First-principles data

low-density amorphous InGaZnO₄ (5.24 g/cm³), O atom (bonded to 2 Ga and 1 Zn at 1.84 to 2.06 Å), quenched sample no. 8, free of defects; r²SCAN (remark: such values missed their lab check; a learned potential made the glass); quadrupole coupling C_Q of ¹⁷O: 5.80 MHz; field-gradient asymmetry η: 0.54